First-principles data

With r2SCAN, we obtain for a Ga atom (bonded to 5 O; 3.38 Å from the defect) at interstitial H (charge -1; as H on metal; nearest metals Ga at 1.7 Å, In at 2.0 Å, In at 2.7 Å, Ga at 3.1 Å and Ga at 3.1 Å) in non-crystalline InGaZnO4 formed by cooling at 270 kelvin per picosecond (remark: such values missed their lab check; a learned potential made the glass; usually not the lowest form at this charge) a C_Q (e²qQ/h) of ⁷¹Ga of 16.5 MHz and an asymmetry parameter η of the electric field gradient tensor of 0.88.

Calculations on a Ga atom (bonded to 6 O; to 5 O without the defect; 3.78 Å from the defect) at an O vacancy holding two H (charge 0; as two H on metals; the missing O was bonded to 3 Ga; nearest metals Ga at 1.7 Å, Ga at 1.9 Å, Ga at 2.1 Å, Ga at 2.9 Å and Ga at 3.2 Å) in Ga2O3 in the amorphous state with HSE06 on r2SCAN geometries (remark: such values missed their lab check; a learned potential made the glass) yield a C_Q (e²qQ/h) of ⁷¹Ga of 22.5 MHz.